First-principles data

hydroxylated (101) face of α-cristobalite SiO$_2$ with 4.9 OH nm⁻² present as single silanols, band of the O-H stretch of hydrogen-bonded OH bonded to Ge (the lower in wavenumber of 2 such; one mode per cell) at the reacting site after the step Ge-O-H* + Hf(NMe2)4 → Ge-O-Hf(NMe2)3* + HNMe2 (earlier: GeCl4 binds at O-H and loses Cl as HCl, then H2O replaces the grafted group's Cl with OH, releasing HCl (three times)), 1.6 nm² cell by PBEsol (remark: the product may have lower forms) → mean length of the stretching bonds 1.033 Å
Ru(0001), with a quarter layer of O in hcp hollows (2×2), band of the antisymmetric C-H stretch of CH3 bonded to N (the lower in wavenumber of 2 such; 2 modes per cell) at the reacting site after the step SiMe3(NMe2) → SiMe3* + NMe2*, 1.0 nm² cell by PBEsol (remark: the product may have lower forms) → mean length of the stretching bonds 1.108 Å